DFT results

r²SCAN gives rhombohedral CdCu2Hg2Te5 [R3m, No. 160] (remark: without LO-TO splitting) a highest zone-center phonon frequency of 165 cm-1.
LAK predicts that tetragonal Ag5CaIn [I-4m2, No. 119] has a formation energy of -0.12 eV/atom.